compound & system & theory & remark & log10 of the uptake rate ratio of Ru(0001) to AlN at 150 °C & log10 of the uptake rate ratio of Ru(0001) to AlN at 250 °C & log10 of the uptake rate ratio of Ru(0001) to AlN at 350 °C \\
\hline
clean Ru(0001) vs. AlN(0001) with 75% of the surface Al atoms terminated by NH$_{2}$ and 25% by NH$_{3}$ & initial uptake of tricarbonyl(trimethylenemethane)ruthenium after the inhibitor (dimethylamino)trimethylsilane (100 Pa; a full layer wherever it stays), precursor supplied at 10 Pa & transition-state theory on rev-vdW-DF2//r2SCAN+rVV10 (no better than guessing on published processes) & this method missed its lab check on sticking probabilities; first steps on ideal surfaces, not a film's selectivity; this approach missed its lab check on selectivity; uptake on AlN may be too low; uptake on Ru(0001) is rough & 1.5 & 0.9 & 0.4 \\